crystal	space group	method	result
AgPbPuCl6	P42nm	r2SCAN+rVV10 shifted to the HSE06 gap	static refractive index n(0) 1.82; electronic dielectric constant 3.30; real refractive index (589 nm) 1.85; static electronic birefringence 0.036; birefringence at 589 nm 0.037; reciprocal dispersive power 36
La2Ni3RuSb4	P-4m2	r2SCAN meta-GGA	electric field gradient V_zz at La -1.62 ×10²¹ V/m²; asymmetry parameter η of the La EFG tensor 0.68; magnitude of e²qQ/h at the La site 8.06 MHz; highest zero-field quadrupole resonance frequency of the La nuclei 1.64 MHz; electric field gradient V_zz at Ru -6.55 ×10²¹ V/m²; asymmetry parameter η of the Ru EFG tensor 0.00
Ba4IrSn	C2/c	r2SCAN meta-GGA	electric field gradient V_zz at Sn 11.7 ×10²¹ V/m²; asymmetry parameter η of the Sn EFG tensor 0.37
Ag2PbSnBr6	R-3	HSE06 hybrid DFT	theoretical direct gap E_g^dir 2.87 eV; theoretical E_g^SOC 2.20 eV; theoretical direct band gap with SOC 2.20 eV